Computed values

[r²SCAN] Cu16Zn7TiSn8Se24S8 (P1): density ρ = 5.37 g/cm³, E_hull (compound itself excluded from the hull) = 42 meV per atom, atomisation energy per atom = 3.43 eV atom⁻¹
[revTPSS] PrMg5 (P6/mmm): density ρ = 2.87 g/cm³, D(EF) = 0.77 per eV per atom
[r2SCAN+rVV10] intermetallic Sc2OsRh (Fm-3m): density ρ = 9.76 g/cm³, E_hull (compound itself excluded from the hull) = 19 meV per atom, atomisation energy per atom = 6.44 eV atom⁻¹, D(EF) = 0.47 per eV per atom
[r2SCAN+rVV10] LiTaTeO6 (R3): density ρ = 6.80 g/cm³, E_hull (compound itself excluded from the hull) = -17 meV per atom, atomisation energy per atom = 5.42 eV atom⁻¹
[r²SCAN] Pd12Cu6Sn (R-3): density ρ = 10.95 g/cm³, E_hull (compound itself excluded from the hull) = 31 meV per atom, atomisation energy per atom = 4.15 eV atom⁻¹, D(EF) = 0.54 per eV per atom
[r²SCAN] wurtzite-stannite Cu2CdGeS4 (Pmn2_1): density ρ = 4.62 g/cm³, E_hull (compound itself excluded from the hull) = -3 meV per atom, atomisation energy per atom = 3.58 eV atom⁻¹ [observed: density 4.6 g/cm³ (orthorhombic, calculated from X-ray cell)]
[r²SCAN] Ca2PtSi (calcium platinum silicide) (P2_1/m): density ρ = 5.13 g/cm³, E_hull (compound itself excluded from the hull) = 46 meV per atom, atomisation energy per atom = 4.48 eV atom⁻¹, D(EF) = 0.33 per eV per atom
[r2SCAN+rVV10] La2Ti3O9 (lanthanum titanium oxide) (C2/m): density ρ = 5.40 g/cm³, E_hull (compound itself excluded from the hull) = 28 meV per atom, atomisation energy per atom = 7.09 eV atom⁻¹
[r²SCAN] Hf4NbC4 (hafnium niobium carbide) (I4/m): density ρ = 11.64 g/cm³, E_hull (compound itself excluded from the hull) = 70 meV per atom, atomisation energy per atom = 7.83 eV atom⁻¹, D(EF) = 0.46 per eV per atom
[r2SCAN+rVV10] LiSiB (F-43m): density ρ = 2.45 g/cm³, E_hull (compound itself excluded from the hull) = 30 meV per atom, atomisation energy per atom = 4.43 eV atom⁻¹
[r²SCAN] TiSnSb (titanium tin antimonide) (Fddd): density ρ = 7.31 g/cm³, E_hull (compound itself excluded from the hull) = 49 meV per atom, atomisation energy per atom = 3.83 eV atom⁻¹, D(EF) = 0.52 per eV per atom
[r²SCAN] intermetallic Au8Ga (Immm): density ρ = 17.50 g/cm³, E_hull (compound itself excluded from the hull) = 35 meV per atom, atomisation energy per atom = 3.37 eV atom⁻¹, D(EF) = 0.29 per eV per atom
[r²SCAN] Ag2CuPS4 (I-4): density ρ = 4.57 g/cm³, E_hull (compound itself excluded from the hull) = 7 meV per atom, atomisation energy per atom = 3.40 eV atom⁻¹
[r²SCAN] BaBe3O4 (barium beryllium oxide) (P-62c): density ρ = 4.39 g/cm³, E_hull (compound itself excluded from the hull) = 9 meV per atom, atomisation energy per atom = 6.04 eV atom⁻¹
[r²SCAN] Zr4Ga2S (zirconium gallium sulfide) (C2/m): density ρ = 6.52 g/cm³, E_hull (compound itself excluded from the hull) = 30 meV per atom, atomisation energy per atom = 5.44 eV atom⁻¹, D(EF) = 0.69 per eV per atom
[r²SCAN] Na2GeO3 (Cmc2_1): density ρ = 3.36 g/cm³, E_hull (compound itself excluded from the hull) = -60 meV per atom, atomisation energy per atom = 4.37 eV atom⁻¹ [observed: density 3.31 g/cm³ (orthorhombic)]
[r2SCAN+rVV10] Cu2CdSnTeSe3 (Cm): density ρ = 5.87 g/cm³, E_hull (compound itself excluded from the hull) = 21 meV per atom, atomisation energy per atom = 3.32 eV atom⁻¹
[r²SCAN] intermetallic DyPdIn5 (P4/mmm): density ρ = 8.62 g/cm³, E_hull (compound itself excluded from the hull) = 3 meV per atom, D(EF) = 0.40 per eV per atom
[r²SCAN] Hf24Zr8N (hafnium zirconium nitride) (C2), spin polarization neglected: density ρ = 11.46 g/cm³, atomisation energy per atom = 6.27 eV atom⁻¹, D(EF) = 0.594 per eV per atom
[r²SCAN] CuGe12Si16P3 (P1): density ρ = 3.71 g/cm³, E_hull (compound itself excluded from the hull) = 70 meV per atom, atomisation energy per atom = 4.21 eV atom⁻¹
[r2SCAN+rVV10] Cs2MgSnTe4 (cesium magnesium tin telluride) (I-42m): density ρ = 4.93 g/cm³, E_hull (compound itself excluded from the hull) = -18 meV per atom, atomisation energy per atom = 3.06 eV atom⁻¹
[r2SCAN+rVV10] BaSrLuBiO6 (Pc): density ρ = 7.87 g/cm³, E_hull (compound itself excluded from the hull) = 12 meV per atom, atomisation energy per atom = 5.58 eV atom⁻¹
[r²SCAN] Ba3Dy2O6 (I4/mmm): density ρ = 6.74 g/cm³, E_hull (compound itself excluded from the hull) = 44 meV per atom
[r²SCAN] LiCr2B6 (lithium chromium boride) (P6/mmm): density ρ = 4.13 g/cm³, E_hull (compound itself excluded from the hull) = -26 meV per atom, atomisation energy per atom = 5.44 eV atom⁻¹, D(EF) = 0.15 per eV per atom